DFT results

At the DFT (PBEsol) level, the Σ3 (111)[1-10] symmetric tilt CSL boundary in CsCl-type RhAl with Al substituted by Cr (1 solute atom per 0.61 nm²) (remark: not checked against measurements) shows an E<sub>seg</sub> at the most stable segregation site, relative to a substitutional site in bulk RhAl (negative if bound) of 0.02 eV.
According to DFT (r2SCAN), Ni_Al at the RhAl(110)/α-quartz SiO<sub>2</sub>(0001) coincidence interface with O-terminated SiO<sub>2</sub> (solute occupying the most compressed Al site, one per 1.25 nm², surface cells matched 10:6, rotated by 0°, SiO<sub>2</sub> strained 0.9% and -1.1%) (remark: not checked against measurements; an idealized interface, with no sites tried inside the SiO2; the partner has distorted) has a segregation energy relative to a substitutional site in bulk RhAl (negative = favorable segregation) of 2.09 eV.